SiCl3I on a C54 TiSi2(131) surface terminated by both Si and Ti atoms (indexed with a < b < c) was studied in RPBE//rev-vdW-DF2 (remark: the same calculation in rev-vdW-DF2 missed its lab check on binding energies; an adsorbate has partly split; some starts fell apart, so it may be short-lived), where its adsorption free energy in the harmonic approximation at 200 °C and 10 Pa equals 0.44 eV, its adsorption free energy in the harmonic approximation at 300 °C and 10 Pa equals 0.69 eV and its adsorption free energy in the harmonic approximation at 400 °C and 10 Pa equals 0.93 eV. Within optB88-vdW//rev-vdW-DF2, AlI3 adsorbed on the Al-terminated θ-CuAl2(001) surface (remark: the same calculation in rev-vdW-DF2 missed its lab check on binding energies; some starts fell apart, so it may be short-lived) is found to have an adsorption free energy in the harmonic approximation at 200 °C and 10 Pa of -0.94 eV, an adsorption free energy in the harmonic approximation at 300 °C and 10 Pa of -0.67 eV and an adsorption free energy in the harmonic approximation at 400 °C and 10 Pa of -0.41 eV. Within r2SCAN+rVV10//rev-vdW-DF2, adsorbed TaBr4 on Si-terminated TaSi2(10-12) (remark: the same calculation in rev-vdW-DF2 missed its lab check on binding energies) is found to have an adsorption free energy in the harmonic approximation at 200 °C and 10 Pa of -1.60 eV, an adsorption free energy in the harmonic approximation at 300 °C and 10 Pa of -1.31 eV and an adsorption free energy in the harmonic approximation at 400 °C and 10 Pa of -1.02 eV. Within rev-vdW-DF2, SiCl3CH2CHCH2 on Co/Si-terminated CoSi2(110) (remark: this method missed its lab check on binding energies) is found to have an adsorption free energy in the harmonic approximation at 200 °C and 10 Pa of 0.13 eV, an adsorption free energy in the harmonic approximation at 300 °C and 10 Pa of 0.44 eV and an adsorption free energy in the harmonic approximation at 400 °C and 10 Pa of 0.75 eV. adsorbed CH3OH on Al-terminated Al3Ti(110) was studied in optB88-vdW//rev-vdW-DF2 (remark: the same calculation in rev-vdW-DF2 missed its lab check on binding energies), where its adsorption free energy in the harmonic approximation at 200 °C and 10 Pa equals 0.46 eV, its adsorption free energy in the harmonic approximation at 300 °C and 10 Pa equals 0.69 eV and its adsorption free energy in the harmonic approximation at 400 °C and 10 Pa equals 0.92 eV. adsorbed SiI2 on Si-terminated NbSi2(10-12) was studied in optB88-vdW//rev-vdW-DF2 (remark: the same calculation in rev-vdW-DF2 missed its lab check on binding energies; the surface itself rearranges; some starts fell apart, so it may be short-lived), where its adsorption free energy in the harmonic approximation at 200 °C and 10 Pa equals -0.93 eV, its adsorption free energy in the harmonic approximation at 300 °C and 10 Pa equals -0.66 eV and its adsorption free energy in the harmonic approximation at 400 °C and 10 Pa equals -0.40 eV. Within optB88-vdW//rev-vdW-DF2, MoF5/MoSi2(10-11) (hexagonal phase, Si termination) (remark: the same calculation in rev-vdW-DF2 missed its lab check on binding energies; the surface itself rearranges) is found to have an adsorption free energy in the harmonic approximation at 200 °C and 10 Pa of -0.96 eV, an adsorption free energy in the harmonic approximation at 300 °C and 10 Pa of -0.66 eV and an adsorption free energy in the harmonic approximation at 400 °C and 10 Pa of -0.36 eV. CH3CH(CH3)NC(CH3)NC(CH3)CH3 on Co/Si-terminated CoSi(100) was studied in optB88-vdW//rev-vdW-DF2 (remark: the same calculation in rev-vdW-DF2 missed its lab check on binding energies), where its adsorption free energy in the harmonic approximation at 200 °C and 10 Pa equals -1.08 eV, its adsorption free energy in the harmonic approximation at 300 °C and 10 Pa equals -0.74 eV and its adsorption free energy in the harmonic approximation at 400 °C and 10 Pa equals -0.39 eV. CH3CH(CH3)CH3 adsorbed on Ru(10-11) was studied in r2SCAN+rVV10//rev-vdW-DF2 (remark: the same calculation in rev-vdW-DF2 missed its lab check on binding energies), where its adsorption free energy in the harmonic approximation at 200 °C and 10 Pa equals 0.36 eV, its adsorption free energy in the harmonic approximation at 300 °C and 10 Pa equals 0.58 eV and its adsorption free energy in the harmonic approximation at 400 °C and 10 Pa equals 0.80 eV. Within r2SCAN+rVV10//rev-vdW-DF2, Cu(111) with adsorbed CH2CNH (remark: the same calculation in rev-vdW-DF2 missed its lab check on binding energies) is found to have an adsorption free energy in the harmonic approximation at 200 °C and 10 Pa of 0.17 eV, an adsorption free energy in the harmonic approximation at 300 °C and 10 Pa of 0.45 eV and an adsorption free energy in the harmonic approximation at 400 °C and 10 Pa of 0.72 eV. the AlH2(acac) fragment on mixed-terminated (Al/Ni) NiAl(110) (acac: acetylacetonate) was studied in r2SCAN+rVV10//rev-vdW-DF2 (remark: the same calculation in rev-vdW-DF2 missed its lab check on binding energies), where its adsorption free energy in the harmonic approximation at 200 °C and 10 Pa equals -1.01 eV, its adsorption free energy in the harmonic approximation at 300 °C and 10 Pa equals -0.73 eV and its adsorption free energy in the harmonic approximation at 400 °C and 10 Pa equals -0.45 eV. adsorbed CH3NCH2 on Si-terminated Mo3Si(110) was studied in rev-vdW-DF2 (remark: this method missed its lab check on binding energies), where its adsorption free energy in the harmonic approximation at 200 °C and 10 Pa equals -0.28 eV, its adsorption free energy in the harmonic approximation at 300 °C and 10 Pa equals 0.00 eV and its adsorption free energy in the harmonic approximation at 400 °C and 10 Pa equals 0.28 eV. Mo(110) with adsorbed SiH3CH3 was studied in r2SCAN+rVV10//rev-vdW-DF2 (remark: the same calculation in rev-vdW-DF2 missed its lab check on binding energies; some starts fell apart, so it may be short-lived), where its adsorption free energy in the harmonic approximation at 200 °C and 10 Pa equals -1.14 eV, its adsorption free energy in the harmonic approximation at 300 °C and 10 Pa equals -0.88 eV and its adsorption free energy in the harmonic approximation at 400 °C and 10 Pa equals -0.63 eV. NH3 adsorbed on Si-terminated PtSi(011) (axes b < a < c) was studied in rev-vdW-DF2 (remark: this method missed its lab check on binding energies), where its adsorption free energy in the harmonic approximation at 200 °C and 10 Pa equals -0.01 eV, its adsorption free energy in the harmonic approximation at 300 °C and 10 Pa equals 0.22 eV and its adsorption free energy in the harmonic approximation at 400 °C and 10 Pa equals 0.44 eV. Ir(Me-amd)(CO)2 adsorbed on Al/Ir-terminated IrAl(110) (Me-amd: N,N'-dimethylacetamidinate) was studied in r2SCAN+rVV10//rev-vdW-DF2 (remark: the same calculation in rev-vdW-DF2 missed its lab check on binding energies), where its adsorption free energy in the harmonic approximation at 200 °C and 10 Pa equals -1.78 eV, its adsorption free energy in the harmonic approximation at 300 °C and 10 Pa equals -1.43 eV and its adsorption free energy in the harmonic approximation at 400 °C and 10 Pa equals -1.09 eV. C2H6 adsorbed on N/Ti-terminated TiN(100) was studied in optB88-vdW//rev-vdW-DF2 (remark: the same calculation in rev-vdW-DF2 missed its lab check on binding energies), where its adsorption free energy in the harmonic approximation at 200 °C and 10 Pa equals 0.66 eV, its adsorption free energy in the harmonic approximation at 300 °C and 10 Pa equals 0.86 eV and its adsorption free energy in the harmonic approximation at 400 °C and 10 Pa equals 1.05 eV.